Q: What does DFT (PBEsol) give for LiMgPdSn-type CrFeCoGe?
A: The DOS near EF (about ±0.2 eV) is 0.737 states/eV per atom, the mean carrier speed at the Fermi energy is 1.390 10⁵ m/s, the near-EF spin polarization is 98.37 %, the GH is 67.15 GPa, the isotropic Young's modulus in the Voigt–Reuss–Hill (VRH) scheme is 184.4 GPa and the c11 is 269.9 GPa.

Task: estimate the HSE06+D3 result for CuAs2O6 in P-1.
Answer: unit cell dimension a 4.681 Å, b 5.106 Å, cell parameter along the c axis 5.422 Å, ρ_calc 4.040 g/cm3, ⟨dNN⟩ 1.729 Å and smallest first-neighbour distance of copper 1.891 Å

Q: What does hybrid DFT (HSE06) give for YCdAsO in P4/nmm?
A: The formation energy from the elements is -1.88 eV/atom.

Task: estimate the DFT (PBEsol) result for NiCu in C2.
Answer: total magnetic moment per atom 0.09 Bohr magnetons per atom

Task: estimate the rev-vdW-DF2 result for CaPbZn2O2S2 in P3m1.
Answer: conduction-band effective mass 0.28 mₑ

Q: What does AK13 give for InWN3 in Pmc21 (+2% biaxial strain in the (001) plane)?
A: The onset of the high-absorption region (α ≥ 10/μm) is 2.213 eV, the reflectivity at 589 nm is 35.95 %, the n(589 nm) is 3.955, the extinction coefficient k at 589 nm is 0.380, the n(193 nm) is 1.974 and the extinction coefficient k at 193 nm is 1.667.

Q: What does SevenNet-l3i5 (machine-learned potential) give for Sr2RuPbO6 in P4/mmm (remark: without LO-TO splitting)?
A: The highest Γ-point phonon frequency is 674 cm⁻¹.

Q: What does r2SCAN+D3(BJ) give for C2N2S2Se in Pnma?
A: The hole effective mass mh* harmonically averaged over directions is 2.268 mₑ.

Q: What does DFT (PBEsol) give for CsO2Cl in Cmcm?
A: The conduction-band effective mass is 0.81 mₑ.

Q: What does DFT (PBEsol) give for Be2Cd3SSe4 in I-4m2 (on the lattice of Be2Zn3SSe4)?
A: The ⟨dNN⟩ is 2.307 Å and the average distance from the Cd site to its 4 nearest neighbors is 2.484 Å.

Task: estimate the HSEsol result for SrCaPb2Te4 in Imma (Imma atomic arrangement with 46% mixed pairs) (remark: doubtful: it includes the strain energy of another functional's geometry).
Answer: energy relative to the ordered P2/m structure 0.025 meV/atom

Q: What does DFT (r2SCAN) give for In2Se in P-3m1?
A: The atomic volume is 27.6 Å³/atom.

Q: What does DFT (r2SCAN) give for Cs2MoCl4IBr in I4mm?
A: The ρ_calc is 3.894 g/cm3, the ⟨dNN⟩ is 2.751 Å, the unit cell dimension a is 7.746 Å, the cell parameter along the c axis is 10.10 Å and the average distance from the Mo site to its 6 nearest neighbors is 2.486 Å.

Q: What does PET-OMAD-S (machine-learned potential) give for MgHfZnCd in Cm?
A: The atomic volume is 18.7 Å³/atom.

Q: What does v2-sregTM give for Ba3SrIr2O9 in P-3m1?
A: The total magnetic moment per atom is 0.27 Bohr magnetons per atom.

Task: estimate the DFT (r2SCAN) result for Na6GeSO8 in I41/amd.
Answer: conduction-band effective mass 0.53 mₑ

Q: What does optPBE-vdW give for La2FeRu2Ni in C2/m?
A: The formation energy from the elements is -0.19 eV/atom.

Q: What does DFT (PBEsol) give for MnLi2SiTe4 in I-42m?
A: The GH is 9.37 GPa, the isotropic Young's modulus in the Voigt–Reuss–Hill (VRH) scheme is 25.53 GPa, the c11 is 43.52 GPa, the c12 is 32.24 GPa, the c13 is 23.24 GPa and the c33 is 37.69 GPa.

Task: estimate the r2SCAN+SOC result for PtAgIr6 in P4/mmm.
Answer: formation energy from the elements 0.29 eV/atom

Q: What does DFT (PBEsol) give for Sc3Pb7 in Cmmm?
A: The DOS near EF (about ±0.2 eV) is 0.537 states/eV per atom, the GH is 21.34 GPa, the isotropic Young's modulus in the Voigt–Reuss–Hill (VRH) scheme is 57.18 GPa, the ν_VRH is 0.340, the polycrystalline longitudinal sound velocity is 2.931 km s⁻¹ and the transverse elastic wave velocity in the polycrystal is 1.444 km s⁻¹.

Q: What does optPBE-vdW give for Al5PtNi2 in I4/mmm?
A: The formation energy from the elements is -0.56 eV/atom.

Q: What does DFT (PBEsol) give for Sc2GeO5 in C2/c (uniaxial [010] strain of +2%, laterally clamped)?
A: The E_strain is 3.745 meV/atom and the uniaxial stress σ (positive in tension) is 4.704 GPa.

Q: What does DFT (r2SCAN) give for PdNiInSn in P4mm (-2.4% uniaxial strain along [001])?
A: The mean ε_trans is 0.991 %.

Q: What does HSE03 give for CmO2 in Fm-3m (remark: doubtful)?
A: The calculated energy band gap is 0.00 eV.